First-principles data

formula & space group & system & method & remark & optical absorption edge taken at α = 1 μm⁻¹ [eV] \\
\hline
lutetium actinium sulfide (LuAcS$_{3}$) & Pnma & gap: HSE06, wavelength: 589, thickness: 500 & PBEsol with independent particles and HSE06's gap, where absorption reaches 1 per μm & 1.43 eV above the gap & 2.89 \\
orthorhombic BiCs₂GaH₂ & Imm2 & - & r2SCAN+rVV10 with independent particles and r2SCAN+rVV10's gap, where absorption reaches 1 per μm & by direct transitions alone, 0.15 eV above the indirect gap & 1.69 \\